Simulation summary

AbBcA BaCcB-stacked bilayer In₂S₃ (α-In₂Se₃ structure) with the tetrahedral sides facing outward, biaxial strain ε = -4%, site order: bottom to top, uppercase = anion by rev-vdW-DF2 with spin-orbit coupling (remark: not checked against measurements; a layer's own planes slip at some shifts, so it may keep its form only by symmetry) → valence-band maximum (VBM) at Γ vs. vacuum above the slab -5.388 eV, contribution of layer 1 from the bottom to the valence band maximum 54 %, contribution of layer 2 from the bottom to the valence band maximum 46 %, conduction band minimum at Γ relative to the top vacuum level -4.454 eV, layer 1 character of the conduction-band minimum (bottom layer = 1) 49 %, layer 2 character of the conduction-band minimum (bottom layer = 1) 51 %